Calculated properties

| Crystal | Case | Method | Remark | Binding energy E<sub>b</sub> of the fluorine 1s level with respect to the vacuum level of the surface without adsorbates (calibrated to one measured line) [eV] |
|---|---|---|---|---|
| hydroxylated monoclinic HfO2(-111), with 2.3 terminal OH, 2.3 bridging OH and 2.3 H2O per nm² | F atom (bonded to C; one of 6 alike) of intact adsorbed hexafluoroacetylacetone (enol), coverage 0.76 per nm² | PBEsol ΔSCF on r2SCAN+rVV10 geometries | its lab check passed, but had no case like this; at best metastable, as a reacted form is lower; a bond of the surface opens | 692.61 |